Computed values

At the RPBE at r2SCAN's lattice level, the C–S complex (C<sub>Si</sub>–S<sub>Si</sub>) in diamond cubic Si (charge 0, C3v symmetry) shows a mean distance from C to 3 Si neighbours (for the defect's C, 64-site cell, one k-point) of 1.880 Å and a mean distance from S to 3 Si neighbours (for the defect's S, 64-site cell, one k-point) of 2.323 Å.